Calculated properties

| compound | system | method | remark | ⁶⁷Zn quadrupolar coupling constant C_Q [MHz] | asymmetry parameter η of the electric field gradient tensor |
|---|---|---|---|---|---|
| amorphous-phase InGaZnO4 | Zn atom (bonded to 4 O; 3.78 Å from the defect) at interstitial H (charge -1; as a hydroxyl; nearest metals Ga at 2.4 Å, In at 2.6 Å, Ga at 2.7 Å, Zn at 2.8 Å and In at 3.3 Å) | DFT-r2SCAN | such values missed their lab check; a learned potential made the glass; it may ionize in a larger cell; metals trap two of the electrons, and in HSE06 such forms are almost never as stable as charge +1 | 28.8 | 0.46 |